DFT results

AgHgSBr (Pmma, #51) by r2SCAN+rVV10 => E_form -0.35 eV atom⁻¹
GdRh3PdPb (R3m) by r2SCAN meta-GGA => E_form -0.29 eV atom⁻¹
Mn9Al (C2221, #20) by r2SCAN meta-GGA => E_form -0.06 eV atom⁻¹
Cs4Mo2O7(O2) (P1), no spin by r2SCAN+U => E_form -2.02 eV atom⁻¹